Crystal	Space group	Method	Theoretical Eg^SOC [eV]
Ca15NiIr4O24	No. 3	r2SCAN+U	0.33
Rb2PbPuSe4	No. 10	r2SCAN+rVV10	0.30